compound; symmetry; case; method; remark; result
orthorhombic SiSn; Imm2; neutral vacant Sn site (site 3 of 5), 30-atom cell, Sn-rich; PBEsol; doubtful: a label or description may not fit the structure that was computed; formation energy 1.94 eV
In5Ga2As7; P1; Te substituting for As (site 7 of 7), 1 in 14; N12; doubtful; substitution energy 0.36 eV